Computed values

With r2SCAN meta-GGA, we obtain for the (20-23) surface of BeMo2N4 (P63/mmc) a work function of 5.07 eV.
With r2SCAN+rVV10, we obtain for the (001) surface of Ac2IrN3 (Immm) a work function of 2.43 eV.